Calculated properties

Q: What does r²SCAN+SOC give for a neutral vacancy on the boron sublattice in Hf3B2Bi in P63/mmc, hexagonal (supercell of 36 atoms)?
A: The density of states within about 0.4 eV of the Fermi level is 0.338 states/eV per atom.

Task: estimate the N12 result for a cobalt-for-palladium substitution in Ca3Pd2Ag7 in R-3m, rhombohedral (doped with 25% cobalt).
Answer: density of states within about 0.4 eV of the Fermi level 0.559 states/eV per atom, spin polarisation near the Fermi level -23.57 %, net spin moment of the cell 1.329 μB and largest spin moment on one atom 1.456 μB

Task: estimate the BEEF-vdW result for WAl4 in Cm, monoclinic.
Answer: density of states within about 0.4 eV of the Fermi level 0.338 states/eV per atom

Task: estimate the optB86b-vdW result for Si substituting for Al (12-fold site) in CoAl4 in I4/mmm (1 in 36).
Answer: density of states within about 0.4 eV of the Fermi level 0.451 states/eV per atom

Task: estimate the HSE06 hybrid DFT result for Sb substituting for Se in Cu2InSeS2 in Cc (1 in 6).
Answer: density of states within about 0.4 eV of the Fermi level 0.315 states/eV per atom

Task: estimate the HSE06 hybrid DFT result for Ta2Sn4Pt2PSe15 in Cm, monoclinic (two solute atoms near each other).
Answer: density of states within about 0.4 eV of the Fermi level 0.222 states/eV per atom

Q: What does r2SCAN meta-GGA give for a gallium-for-gold substitution (12-fold site) in Au5SiSb in P4/mmm, tetragonal (1 of 20 replaced)?
A: The density of states within about 0.4 eV of the Fermi level is 0.303 states/eV per atom.

Q: What does DFT (PBEsol) give for a neutral Ni vacancy in YNiCu in Pmma (24-atom cell)?
A: The density of states within about 0.4 eV of the Fermi level is 0.659 states/eV per atom.

Task: estimate the HSE06 hybrid DFT result for a neutral vacancy on the rhodium sublattice (6-fold site) in La3Rh7Au2 in C2/m, monoclinic (supercell of 36 atoms).
Answer: density of states within about 0.4 eV of the Fermi level 0.507 states/eV per atom

Task: estimate the r²SCAN+rVV10 result for Au7Cu2 in P-62m (remark: doubtful).
Answer: density of states within about 0.4 eV of the Fermi level 0.295 states/eV per atom

Task: estimate the WC result for NbWSi3C5 in P3m1.
Answer: density of states within about 0.4 eV of the Fermi level 0.305 states/eV per atom

Task: estimate the DFT (PBEsol) result for a neutral silicon-on-ruthenium antisite defect (7-fold site) in Ru3Co4Ge2Si2 in P3m1, trigonal (supercell of 33 atoms).
Answer: density of states within about 0.4 eV of the Fermi level 0.969 states/eV per atom, net spin moment of the cell 0.000 μB and largest spin moment on one atom 0.000 μB